Relaxed structures from a DFT study of these cases, among others:
- the reaction Ni* + F* + HI(g) → NiI* + HF(g) at a top Ni atom (originally bonded to 5 F) on NiF2(110)
- the reaction NiI* + F* → Ni vacancy + NiFI(g) at a top Ni atom (originally bonded to 5 F) on NiF2(110)
- the reaction Ni* + 2 F* → Ni vacancy + NiF2(g) at a top Ni atom (originally bonded to 5 F) on NiF2(110)
- the reaction Ni* + 2 F* + HI(g) → Ni vacancy + NiFI(g) + HF(g) at a top Ni atom (originally bonded to 5 F) on NiF2(110)
- the vacancy left by removing a top Ni atom (originally bonded to 5 F) and 2 F on NiF2(110)
- the etch reaction NiF2(s) + HI(g) → NiFI(g) + HF(g) of bulk NiF2 (P42/mnm)
- the reaction Ni* + F* + SiI4(g) → NiI* + SiFI3(g) at a top Ni atom (originally bonded to 5 F) on NiF2(110)
- the reaction Ni* + 2 F* + SiI4(g) → Ni vacancy + NiFI(g) + SiFI3(g) at a top Ni atom (originally bonded to 5 F) on NiF2(110)

They can include metastable forms and reference structures, such as a clean host or a free molecule. Learned potentials proposed many of the starting structures, and made any amorphous part.

A slab (71 F, 1 I and 36 Ni atoms), relaxed in r2SCAN+rVV10 with the first 30 atoms held:
108
Lattice="11.2599 0 0 -3.6543 10.6504 0 0 0 30" pbc="T T F"
F 0.008 0.012 6.001
F 8.783 1.787 6
F 6.296 3.562 6.001
F 3.811 5.337 6.001
F 1.325 7.111 6
F -1.161 8.887 6.001
F 2.423 0.765 7.205
Ni 10.013 0.883 7.187
F 6.344 1 7.158
F -0.063 2.54 7.206
Ni 7.528 2.658 7.186
F 3.859 2.776 7.16
F 8.711 4.315 7.204
Ni 5.042 4.434 7.188
F 1.372 4.551 7.16
F 6.225 6.09 7.204
Ni 2.556 6.208 7.188
F -1.113 6.326 7.159
F 3.739 7.865 7.205
Ni 0.071 7.983 7.187
F 7.661 8.101 7.16
F 1.253 9.64 7.204
Ni -2.415 9.759 7.188
F 5.175 9.876 7.16
Ni 4.384 0.884 7.308
Ni 1.899 2.659 7.31
Ni -0.588 4.435 7.309
Ni 8.187 6.209 7.308
Ni 5.702 7.985 7.309
Ni 3.214 9.76 7.309
F 6.257 3.507 8.55
F 8.743 1.733 8.552
F 3.771 5.288 8.552
F 1.296 7.069 8.571
F -1.195 8.834 8.552
F 7.575 10.606 8.55
F 4.457 0.959 9.244
F 1.959 2.752 9.246
F 8.254 6.297 9.244
F 5.748 8.078 9.245
F 3.271 9.84 9.249
F -0.522 4.524 9.25
F 2.033 0.212 10.402
F -0.459 1.989 10.41
F 8.318 3.761 10.411
F 5.828 5.541 10.402
Ni 5.663 0.037 10.539
Ni 0.032 0.051 10.519
Ni 3.179 1.806 10.518
Ni 8.808 1.823 10.527
Ni 0.679 3.589 10.547
Ni 6.325 3.597 10.519
Ni -1.798 5.358 10.547
Ni 3.836 5.374 10.521
Ni 6.965 7.144 10.517
F 3.338 7.322 10.453
Ni -1.135 8.923 10.521
Ni 4.484 8.92 10.539
F 0.87 9.085 10.453
F 6.804 1.641 10.626
F 4.319 3.418 10.631
F 1.833 5.197 10.632
F -0.65 6.971 10.631
Ni 1.347 7.143 10.56
F 8.119 8.747 10.631
F 5.631 10.519 10.625
F 4.376 0.855 11.821
F 1.872 2.569 11.79
F -0.63 4.372 11.834
F 8.11 6.155 11.79
F 5.676 7.967 11.821
F 3.199 9.739 11.837
F 0.117 0.222 12.491
F 8.908 1.961 12.504
F 6.457 3.735 12.491
F 3.994 5.555 12.486
F -1.013 9.131 12.486
F 1.454 7.292 12.592
F 1.573 4.637 13.417
F -1.097 6.541 13.417
Ni 1.991 2.755 13.712
F 3.968 2.875 13.696
Ni 8.248 6.328 13.712
F 7.719 8.237 13.697
Ni 4.468 0.975 13.755
F 6.433 1.112 13.759
Ni 5.162 4.527 13.833
Ni -0.408 4.686 13.789
Ni 5.76 8.093 13.755
Ni -2.365 9.902 13.834
Ni 3.292 9.867 13.771
F 5.252 9.995 13.756
Ni 10.108 1.047 13.87
Ni 7.652 2.8 13.872
Ni 2.668 6.249 13.869
Ni 0.073 8.102 13.869
F 2.515 0.881 14.027
F 0.051 2.739 14.045
F 8.86 4.487 14.044
F 6.304 6.217 14.027
F 3.794 7.969 14.071
F 1.335 9.725 14.071
F 0.011 0.053 15.041
F 6.331 3.58 15.042
F 3.857 5.283 15.029
F -1.226 8.912 15.029
F 8.804 1.813 15.063
I 0.85 6.445 15.846

A slab (71 F, 1 I and 36 Ni atoms), relaxed in r2SCAN+rVV10 with the first 30 atoms held:
108
Lattice="11.2599 0 0 -3.6543 10.6504 0 0 0 30" pbc="T T F"
F 0.008 0.012 6.001
F 8.783 1.787 6
F 6.296 3.562 6.001
F 3.811 5.337 6.001
F 1.325 7.111 6
F -1.161 8.887 6.001
F 2.423 0.765 7.205
Ni 10.013 0.883 7.187
F 6.344 1 7.158
F -0.063 2.54 7.206
Ni 7.528 2.658 7.186
F 3.859 2.776 7.16
F 8.711 4.315 7.204
Ni 5.042 4.434 7.188
F 1.372 4.551 7.16
F 6.225 6.09 7.204
Ni 2.556 6.208 7.188
F -1.113 6.326 7.159
F 3.739 7.865 7.205
Ni 0.071 7.983 7.187
F 7.661 8.101 7.16
F 1.253 9.64 7.204
Ni -2.415 9.759 7.188
F 5.175 9.876 7.16
Ni 4.384 0.884 7.308
Ni 1.899 2.659 7.31
Ni -0.588 4.435 7.309
Ni 8.187 6.209 7.308
Ni 5.702 7.985 7.309
Ni 3.214 9.76 7.309
F 6.257 3.508 8.549
F 7.575 10.608 8.55
F 8.744 1.734 8.551
F 3.77 5.289 8.552
F 1.295 7.07 8.571
F -1.193 8.833 8.552
F 4.454 0.957 9.244
F 1.958 2.75 9.245
F 8.254 6.294 9.244
F 5.748 8.075 9.245
F 3.27 9.837 9.25
F -0.524 4.523 9.251
F 2.031 0.211 10.405
F -0.46 1.989 10.413
F 8.318 3.761 10.413
F 5.828 5.54 10.405
Ni 0.031 0.049 10.519
Ni 5.662 0.036 10.539
Ni 3.178 1.805 10.518
Ni 8.807 1.822 10.527
Ni 0.678 3.588 10.546
Ni 6.324 3.596 10.519
Ni -1.799 5.357 10.547
Ni 3.835 5.373 10.521
Ni 6.964 7.143 10.518
F 3.337 7.32 10.456
Ni -1.135 8.922 10.521
Ni 4.484 8.919 10.539
F 0.869 9.083 10.455
F 6.804 1.641 10.622
F 4.318 3.417 10.628
F 1.831 5.196 10.631
F -0.651 6.968 10.631
Ni 1.347 7.143 10.561
F 8.119 8.744 10.628
F 5.632 10.519 10.622
F 4.375 0.855 11.82
F 1.869 2.571 11.789
F -0.632 4.372 11.834
F 8.112 6.155 11.789
F 5.676 7.968 11.821
F 3.201 9.739 11.837
F 0.115 0.217 12.49
F 8.905 1.957 12.504
F 6.454 3.73 12.491
F 3.99 5.55 12.486
F -1.017 9.127 12.485
F 1.452 7.289 12.593
F 1.568 4.633 13.422
F -1.098 6.538 13.422
Ni 1.989 2.753 13.713
F 3.965 2.872 13.699
Ni 8.246 6.326 13.712
F 7.717 8.234 13.7
Ni 4.466 0.972 13.756
F 6.431 1.112 13.761
Ni 5.16 4.525 13.833
Ni -0.411 4.682 13.789
Ni 5.758 8.092 13.756
Ni -2.367 9.9 13.833
Ni 3.29 9.865 13.771
F 5.251 9.994 13.759
Ni 10.105 1.045 13.871
Ni 7.649 2.798 13.872
Ni 2.666 6.248 13.872
Ni 0.072 8.101 13.871
F 2.513 0.88 14.024
F 0.049 2.736 14.043
F 8.858 4.484 14.043
F 6.304 6.215 14.025
F 3.794 7.968 14.069
F 1.332 9.724 14.069
F 0.011 0.053 15.041
F 6.331 3.58 15.042
F 3.857 5.283 15.03
F -1.227 8.914 15.03
F 8.802 1.814 15.063
I 0.853 6.452 15.848

A slab (71 F, 1 I and 36 Ni atoms), relaxed in r2SCAN+rVV10 with the first 30 atoms held:
108
Lattice="11.2599 0 0 -3.6543 10.6504 0 0 0 30" pbc="T T F"
F 0.008 0.012 6.001
F 8.783 1.787 6
F 6.296 3.562 6.001
F 3.811 5.337 6.001
F 1.325 7.111 6
F -1.161 8.887 6.001
F 2.423 0.765 7.205
Ni 10.013 0.883 7.187
F 6.344 1 7.158
F -0.063 2.54 7.206
Ni 7.528 2.658 7.186
F 3.859 2.776 7.16
F 8.711 4.315 7.204
Ni 5.042 4.434 7.188
F 1.372 4.551 7.16
F 6.225 6.09 7.204
Ni 2.556 6.208 7.188
F -1.113 6.326 7.159
F 3.739 7.865 7.205
Ni 0.071 7.983 7.187
F 7.661 8.101 7.16
F 1.253 9.64 7.204
Ni -2.415 9.759 7.188
F 5.175 9.876 7.16
Ni 4.384 0.884 7.308
Ni 1.899 2.659 7.31
Ni -0.588 4.435 7.309
Ni 8.187 6.209 7.308
Ni 5.702 7.985 7.309
Ni 3.214 9.76 7.309
F 3.772 5.281 8.547
F 1.284 7.057 8.547
F 8.749 1.737 8.566
F 6.261 3.504 8.551
F -1.203 8.834 8.552
F 7.577 10.615 8.566
F 4.441 0.98 9.242
F 8.259 6.294 9.242
F 5.767 8.079 9.242
F 3.283 9.853 9.242
F 1.95 2.749 9.253
F -0.519 4.513 9.253
F 2.02 0.219 10.432
F -0.452 1.995 10.447
F 8.325 3.757 10.432
F 5.838 5.536 10.396
F 3.347 7.316 10.399
F 0.855 9.095 10.396
Ni 5.654 0.04 10.519
Ni 3.164 1.817 10.536
Ni 6.326 3.594 10.522
Ni -1.794 5.358 10.536
Ni 3.841 5.373 10.514
Ni 6.976 7.137 10.519
Ni 1.349 7.152 10.514
Ni -1.14 8.925 10.522
Ni 4.487 8.912 10.527
Ni 0.029 0.054 10.551
F 6.812 1.639 10.645
Ni 8.816 1.821 10.552
F 4.319 3.418 10.627
Ni 0.69 3.595 10.559
F 1.835 5.199 10.617
F -0.655 6.97 10.628
F 8.114 8.751 10.646
F 5.634 10.518 10.645
F 4.351 0.832 11.796
F 1.874 2.61 11.844
F -0.626 4.395 11.844
F 8.149 6.16 11.797
F 5.665 7.924 11.8
F 3.169 9.705 11.799
F 6.449 3.756 12.491
F 3.975 5.542 12.477
F 1.465 7.334 12.477
F -1.027 9.094 12.491
F 0.119 0.239 12.552
F 8.962 1.965 12.553
F 1.482 4.704 13.471
F 6.392 1.103 13.632
F 3.973 2.878 13.628
F -1.054 6.467 13.629
F 7.743 8.18 13.633
F 5.232 9.955 13.577
Ni 4.44 0.967 13.725
Ni 8.248 6.289 13.725
Ni 5.775 8.073 13.729
Ni 3.275 9.858 13.728
Ni 2.023 2.812 13.784
Ni 5.122 4.536 13.84
Ni -0.483 4.602 13.784
Ni 2.636 6.319 13.816
Ni 0.142 8.093 13.841
Ni 7.584 2.74 13.852
Ni -2.356 9.838 13.852
F 2.5 0.868 14.012
Ni 10.03 0.905 13.952
F 8.783 4.421 14.012
F 6.299 6.198 14.045
F 3.823 7.982 14.048
F 1.333 9.745 14.045
F 8.566 1.55 15.05
F 6.273 3.528 15.029
F 3.762 5.277 15.001
F 1.285 7.047 15.002
F -1.185 8.854 15.03
F 7.46 10.38 15.052
I 0.119 2.796 15.521

A molecule (1 F, 1 I and 1 Ni atoms, net moment 2 μB), relaxed in r2SCAN+rVV10:
3
pbc="F F F"
Ni 0.008 0.174 0.111
F 0.074 1.623 1.036
I -0.082 -1.797 -1.147
